LaFe$_{2}$P$_{2}$, film with its surfaces parallel to the (101) planes, ≈7-Å-thick layer with the outermost P substituted by Bi, indices in the ordered crystal's lattice basis
functional: MS2
density of states within about 0.2 eV of the Fermi level: 0.483 states/eV per atom
spin polarisation near the Fermi level: -39.53 %
largest spin moment on one atom: 2.122 μB

Cs$_{2}$HF (R-3m), (11-20) facet, film 6.5 angstroms in thickness
functional: HSE06@PBE
ionization energy: 3.86 eV

Al3PAs2 (I-4m2), neutral P vacancy, 30-atom cell
functional: MS2
net spin moment of the cell: 1 μB
largest spin moment on one atom: 0.046 μB

B$_{2}$AsN (Cm)
functional: GGA-PBEsol
mean electronic relative permittivity: 8.451
long-wavelength refractive index (mean over directions): 2.907